Calculated properties

compound & symmetry & functional & result \\
\hline
VSiO$_{2}$ & R$\bar{3}$m & r2SCAN+rVV10 & D(E) averaged from about 0.2 eV below to about 0.2 eV above E$_{F}$ 0.606 states/eV per atom; ⟨v$_{F}$⟩ 3.928 10⁵ m/s \\
Ta$_{4}$C$_{2}$PS & P$\bar{6}$m2 & HSE06 & D(E) averaged from about 0.2 eV below to about 0.2 eV above E$_{F}$ 0.278 states/eV per atom \\